Computed values

formula; symmetry; system; method; net spin on all the Hg atoms [electrons]; net spin on all the O atoms [electrons]; net spin on all the Sn atoms [electrons]
rutile SnO2; P42/mnm; Hg on Sn's site, charge -1, spin 1/2, about C2h symmetry; PBEsol on HSE06 geometries; 0.26; 0.72; 0.02